DFT results

r²SCAN run on TiNi4P2 (P4_2/mnm, no. 136) finished: G-modulus = 78 GPa, E = 209 GPa
r²SCAN run on LaMgAg (P-62m, no. 189) finished: G-modulus = 14 GPa, E = 38 GPa
r2SCAN+rVV10 run on Sc3Pt2In3 (P-62m, no. 189) finished: G-modulus = 49 GPa, E = 128 GPa
r²SCAN run on CrCuAl (P4/nmm, no. 129) finished: G-modulus = 84 GPa, E = 201 GPa
r²SCAN run on Fe2Co5Ni5 (Pmm2, no. 25) finished: G-modulus = 93 GPa, E = 242 GPa
r2SCAN+rVV10 run on Nb2Fe3Co (P6_3/mmc, no. 194) finished: G-modulus = 82 GPa, E = 211 GPa
r²SCAN run on GdNiIn5 (P4/mmm) finished: G-modulus = 30 GPa, E = 78 GPa
r²SCAN run on MgPt5Sb (P4/mmm, no. 123) finished: G-modulus = 74 GPa, E = 196 GPa
r2SCAN+rVV10 run on ordered Ga0.8Al0.2Sb (R3m, no. 160) finished: G-modulus = 34 GPa, E = 85 GPa
r2SCAN+U run on Ba2CrWO6 (I4/mmm, no. 139) finished: G-modulus = 99 GPa, E = 248 GPa
r²SCAN run on Ti3W2MoB4 (Amm2, no. 38) finished: G-modulus = 193 GPa, E = 466 GPa
r2SCAN+rVV10 run on Rb4BeP2 (R-3m, no. 166) finished: G-modulus = 8 GPa, E = 20 GPa